First-principles data

DFT-r2SCAN gives Lu(BF4)F2 in P-42m a high-frequency dielectric constant of 1.98, a lowest optical phonon frequency at Γ of -46 1/cm and a frequency of the highest optical mode at the Γ point (LO–TO splitting included) of 1234 1/cm.

DFT-HSE06 predicts that ordered Cs$_{1.5}$Rb$_{0.5}$TeO$_3$ in P321, no. 150 has a calculated bandgap of 4.65 eV.

r²SCAN+rVV10 gives CrSiSe3 in P312 an atomic volume of 21.6 Å^3/atom.

r²SCAN+rVV10 predicts that Pt1 Ta1 Te5 in Cmcm, no. 63 has a net magnetic moment μ of 0.00 Bohr magnetons per atom.

r²SCAN+rVV10 predicts that Ca1 O1 Tl3 in P4/mmm, no. 123 has a density of 9.66 g cm⁻³, a formation energy ΔE$_{cp}$ relative to the most competing phases of 83 meV atom⁻¹, a cohesive energy of the solid of 3.65 eV/atom and a Fermi-level density of states of 0.31 per eV per atom.

r²SCAN+D4, averaged at 300 K gives Bi1 I2 S2 Y1 in Pmm2, no. 25 a mean hole effective mass m$_h$* of 0.97 m_0.

r²SCAN, quasi-harmonic to first order predicts that La2 Rh3 Si5 in Ibam, no. 72 has an average linear CTE at 300 K (r2SCAN) of 8.8 ppm/K, a mean linear CTE (300–1000 K, r2SCAN) of 9.5 ppm/K, an average Grüneisen parameter at 300 K (r2SCAN) of 1.68 and a r2SCAN thermal pressure coefficient at 300 K of 3.66 MPa/K.

r²SCAN+rVV10 gives CsSbCl$_6$ (cesium hexachloroantimonate) in R$\bar{3}$, no. 148 a hole effective mass in the heaviest direction of 8.69 m_0, a splitting between the top two valence bands at the VBM of 0.13 eV, a smallest vertical gap to the next band up among states near the conduction band edge of 3.78 eV, a smallest separation ΔE$_{min}$ to the next band for near-edge hole states of 0.00 eV, a max(m$_e$*, m$_h$*) over all directions of 8.69 m_0 and a maximum DOS mass m$_d$* of the two carrier types of 15.13 m_0.

DFT-r2SCAN gives O9 Y2 Zr3 in P$\bar{1}$, no. 2 an atomic volume of 12.5 Å^3/atom.

Boltzmann transport at a constant relaxation time (r²SCAN's bands fitted to HSE06's, with spin-orbit coupling) predicts that H4 Na2 Pt1 in I4/mmm, no. 139 (temperature: 600, bands: hse06, doping: 21) has a (S²σ)_max for hole doping (CRTA, τ = 10 fs, T = 600 K) of 20.5 μW/(cm K²), a maximum p-type power factor along the best axis at 600 K (τ = 10 fs) of 39.7 μW/(cm K²) and a p-type PF_best/PF_worst at 600 K and the optimal doping for the best axis of 3.6.

DFT-r2SCAN gives KNaB2O4 in R32 (remark: without LO-TO splitting) a highest Γ-point phonon frequency of 1574 1/cm.

DFT-r2SCAN gives Mg2 P2 Pb1 in Pnma, no. 62 a density of 4.39 g cm⁻³, a formation energy ΔE$_{cp}$ relative to the most competing phases of 84 meV atom⁻¹ and a cohesive energy of the solid of 3.09 eV/atom.

an independent-particle absorption spectrum (r²SCAN, shifted to HSE06's gap) predicts that O9 P2 Sn4 in I$\bar{4}$, no. 82 has a Δn at 589 nm of 0.033, a 589 nm refractive index of 2.05 and a calculated absorption onset relative to the band gap of 0.18 eV.

r²SCAN+rVV10 predicts that Ba1 I1 N1 O6 in Pmn2$_1$, no. 31 has a net magnetic moment μ of 0.00 Bohr magnetons per atom.

Boltzmann equation in r²SCAN predicts that Ca1 Cl3 Li1 in C2/m, no. 12 (temperature: 300) has a Tr(κ$_L$)/3 (r2SCAN, T = 300 K) of 1.76 W/m-K.

DFT-HSE06 gives Li2 O6 Te1 Zr1 in R3, no. 146 a high-frequency dielectric constant of 3.75, a lowest optical phonon frequency at Γ of 153 1/cm and a frequency of the highest optical mode at the Γ point (LO–TO splitting included) of 853 1/cm.